[PBE] hcp Au(0001) surface (P63/mmc), film thickness 7.3 Å (remark: doubtful): DOS near E_F (about ±0.2 eV) = 0.316 states/eV per atom
[PBE] AgAl3 (P2/c): DOS near E_F (about ±0.2 eV) = 0.361 states/eV per atom
[r2SCAN+D3(BJ)] ZrTaS2Se2 (Pm), two-dimensional structure, number of layers: 1 (remark: doubtful): DOS near E_F (about ±0.2 eV) = 0.402 states/eV per atom
[PBEsol] Fe2Co (Fmmm), (100) surface, 5.6 Å film: DOS near E_F (about ±0.2 eV) = 1.133 states/eV per atom, spin polarization near E_F = -53.94 %, largest atomic spin magnetic moment = 2.853 μB
[RPBE] rocksalt YBi (Fm-3m): DOS near E_F (about ±0.2 eV) = 0.147 states/eV per atom
[LDA] Ag2CuSn (P21/m): DOS near E_F (about ±0.2 eV) = 0.254 states/eV per atom
[PBEsol] hcp Ti(11-20) surface, film thickness 5.8 Å (remark: doubtful): DOS near E_F (about ±0.2 eV) = 1.219 states/eV per atom
[PBEsol] Ca2N, film with its surfaces parallel to the (11-20) planes, ~9 Å thick: DOS near E_F (about ±0.2 eV) = 0.345 states/eV per atom
[r²SCAN] Ti2HfCN2(110) surface (I4/mmm), film thickness 4.4 Å: DOS near E_F (about ±0.2 eV) = 0.461 states/eV per atom
[PBEsol] TaVH(010) surface (Cm), film thickness 8.0 Å: DOS near E_F (about ±0.2 eV) = 0.839 states/eV per atom
[WC] B20 NiSi(001) surface, film thickness 4.5 Å: DOS near E_F (about ±0.2 eV) = 0.393 states/eV per atom
[WC] HgMgS2, (110) film, about 11 Å thick ({100} on the underlying cubic axes) (remark: doubtful): DOS near E_F (about ±0.2 eV) = 0.159 states/eV per atom
[revPBE] L12 Pd3Fe: DOS near E_F (about ±0.2 eV) = 0.771 states/eV per atom, mean carrier speed at the Fermi energy = 3.211 10⁵ m/s, spin polarization near E_F = -46.59 %, largest atomic spin magnetic moment = 3.384 μB [measured: ordered moment 3 μB (Cu3Au (L1_2) type, ordered, for Fe, extrapolated to 0 K, neutron diffraction and magnetization)]
[r²SCAN] V2HfTa2C5(010) surface (Immm), film thickness 4.4 Å: DOS near E_F (about ±0.2 eV) = 0.333 states/eV per atom
[PBE] PtNiSi (I-4m2), (100) surface, 5.8 Å film: DOS near E_F (about ±0.2 eV) = 0.297 states/eV per atom
[PBE] MnWSi2 (Amm2): DOS near E_F (about ±0.2 eV) = 0.646 states/eV per atom, mean carrier speed at the Fermi energy = 2.576 10⁵ m/s
[PBE] WGeSi (Cmcm): DOS near E_F (about ±0.2 eV) = 0.150 states/eV per atom
[r²SCAN] TaCo2Al(110) surface (P4/mmm), film thickness 7.9 Å: DOS near E_F (about ±0.2 eV) = 0.940 states/eV per atom
[PBE+D4] Li2AgAl (F-43m), (110) surface, 6.6 Å film: DOS near E_F (about ±0.2 eV) = 0.421 states/eV per atom
[PBEsol] TiIrO4, (100) film, about 10 Å thick ({110} on the underlying tetragonal axes): DOS near E_F (about ±0.2 eV) = 0.579 states/eV per atom
[PBE] W2MoSi6(100) surface (Fmmm), film thickness 6.8 Å: DOS near E_F (about ±0.2 eV) = 0.684 states/eV per atom
[PBEsol] NbNi3(100) surface (Pmmn), film thickness 8.4 Å: DOS near E_F (about ±0.2 eV) = 0.710 states/eV per atom
[PBE] Ta2NbSi6, film with its surfaces parallel to the (001) planes, t_film ≈ 13 Å, surface ∥ parent {0001}_hex, W replacing the outermost Ta: DOS near E_F (about ±0.2 eV) = 0.472 states/eV per atom
[PBEsol] α-WP2(100) surface, film thickness 3.7 Å: DOS near E_F (about ±0.2 eV) = 0.463 states/eV per atom